Q: What does DFT (r2SCAN) give for tetragonal PbPd$_2$O$_4$ [I4$_1$/a]?
A: The ΔE$_f$ is -0.80 eV atom⁻¹.

Q: What does DFT (r2SCAN) give for orthorhombic Sc$_5$Ir$_6$In [Immm]?
A: The worst-axis ρ$_{0λ}$ is 63.9 ×10⁻¹⁶ Ω m².

Q: What does DFT (r2SCAN) give for orthorhombic MgZn$_6$Ga [Pmm2]?
A: The Mg-site V$_{zz}$ is 0.31 ×10²¹ V/m², the EFG asymmetry parameter η at the Mg site is 0.21, the magnitude of e²qQ/h at the Mg site is 1.49 MHz, the maximum magnesium nuclear quadrupole resonance (NQR) frequency is 0.443 MHz, the Ga-site V$_{zz}$ is 2.40 ×10²¹ V/m² and the EFG asymmetry parameter η at the Ga site is 0.32.

Task: estimate the r²SCAN+U shifted to the HSE06 gap result for Mn2VO4 [Cm].
Answer: refractive index approximately perpendicular to (001) at a wavelength of 589 nm 1.96, refractive index at 589 nm in a direction 8° from the a axis 2.31 and n$_b$(589 nm) 2.53

Q: What does DFT (r2SCAN) give for tetragonal Pd$_{12}$In$_3$Al [P4/mmm]?
A: The worst-axis ρ$_{0λ}$ is 13.8 ×10⁻¹⁶ Ω m².

Q: What does r²SCAN+rVV10 give for hexagonal Ca$_6$CuSb$_2$ [P$\bar{6}$2m]?
A: The L* is 61, the CIELAB a* is 27, the CIE b* is -1 and the CIELAB chroma is 27.

Task: estimate the DFT (r2SCAN) result for monoclinic Ti$_2$Ta$_2$C$_3$ [C2/m].
Answer: unscreened intraband plasma energy 3.44 eV, lowest unscreened intraband plasma energy over electric-field directions 2.91 eV, lowest plasmon excitation energy 22.86 eV, α$_s$ (opaque sample) 46 %, visible light transmittance of a 10 nm film 24 % and width of the hyperbolic region 0.00 eV

Task: estimate the DFT (r2SCAN) result for tetragonal La$_2$IrGa$_{12}$ [P4/nbm].
Answer: average Bader volume of La 22.9 Å³, average Bader volume of Ir 23.0 Å³ and average Bader volume of Ga 18.7 Å³

Q: What does DFT (r2SCAN) give for tetragonal LaPd$_2$SiP [I4mm]?
A: The small-sphere absorption in water over the 400–700 nm range is 17 μm²/μm³ and the small-sphere absorption in water over the 700–1350 nm range is 8.2 μm²/μm³.

Q: What does DFT (r2SCAN) give for tetragonal Mn$_2$CoIr [I$\bar{4}$m2]?
A: The magnitude of the Mn spin magnetic moment with spin-orbit coupling is 3.53 μB, the magnitude of the Co spin magnetic moment with spin-orbit coupling is 1.88 μB, the magnitude of the Ir spin magnetic moment with spin-orbit coupling is 0.34 μB and the net spin moment with SOC is 2.00 μB per formula unit.

Q: What does DFT (r2SCAN) give for trigonal TiRhZn [P$\bar{3}$m1]?
A: The NN Ti–Rh separation is 2.57 Å and the shortest Zn–Zn bond length is 2.63 Å.

Task: estimate the DFT (r2SCAN) result for rhombohedral Na$_2$BaV$_2$O$_7$ [R32].
Answer: mean Bader charge on sodium atoms 0.90 e, mean Bader charge on barium atoms 1.69 e, mean Bader charge on vanadium atoms 2.25 e and mean Bader charge on oxygen atoms -1.14 e

Q: What does DFT (r2SCAN) give for orthorhombic BaMgSn [Pnma]?
A: The average Bader volume of Ba is 30.6 Å³, the average Bader volume of Mg is 10.4 Å³ and the average Bader volume of Sn is 56.5 Å³.

Task: estimate the r²SCAN+U result for Bi2MgMnO6 [R3].
Answer: Weiss temperature -13 K

Task: estimate the r²SCAN+rVV10 result for orthorhombic BaSrMnSe$_3$ [Pnma].
Answer: mean Bader charge on barium atoms 1.44 e, mean Bader charge on strontium atoms 1.52 e, mean Bader charge on manganese atoms 1.03 e and mean Bader charge on selenium atoms -1.33 e

Q: What does DFT (r2SCAN) give for monoclinic SrCuMnSe$_3$ [P2$_1$/m]?
A: The magnetic polarization J is 0.34 T and the DOS spin polarization at E$_F$ is 84 %.

Q: What does r²SCAN+rVV10 shifted to the HSE06 gap give for triclinic C$_{18}$H$_{18}$CoN$_4$O$_6$ [P$\bar{1}$]?
A: The direct absorption onset at α = 1 μm⁻¹ is 3.26 eV, the calculated onset–gap separation (E$_{onset}$ − E$_{gap}$) is 0.09 eV, the direct absorption onset at α = 10 μm⁻¹ is 5.03 eV, the direct contribution to the absorption coefficient at 589 nm is 0.00 per μm and the limiting efficiency of a 0.5-micrometre-thick solar cell based on the direct absorption spectrum is 2.0 %.

Q: What does hybrid DFT (HSE06) give for monoclinic CsPdP$_2$O$_7$ [C2]?
A: The calculated minimum direct band gap is 2.48 eV.

Task: estimate the DFT (r2SCAN) result for tetragonal Rb$_2$HgO$_2$ [I4/mmm].
Answer: hole effective mass in the ab plane 2.8 m₀ and m*$_h$,∥c 7.5 m₀

Task: estimate the DFT (r2SCAN) result for CsRbHfF6 [P-31c].
Answer: hole effective mass in the ab plane 22 m₀ and m*$_h$,∥c 22 m₀

Q: What does r²SCAN+SOC give for orthorhombic (NH$_4$)$_4$(CO$_3$)(HCO$_3$)$_2$·H$_2$O [Fmm2]?
A: The spin-splitting energy ΔE (VB) is 0.00 meV and the conduction-band spin splitting is 0.00 meV.

Q: What does DFT (r2SCAN) give for orthorhombic PrIrGe$_2$ [Immm]?
A: The average interband contribution to Im(ε) in the 800–2500 nm range is 25.

Q: What does DFT (r2SCAN) give for hexagonal NaU$_3$O$_5$S$_3$ [P$\bar{6}$2m]?
A: The magnitude of e²qQ/h at the S site is 5.97 MHz and the maximum sulfur nuclear quadrupole resonance (NQR) frequency is 3.28 MHz.

Q: What does DFT (r2SCAN) give for trigonal AgPd$_2$Te$_3$ [P$\bar{3}$m1]?
A: The calculated band gap is 0.00 eV.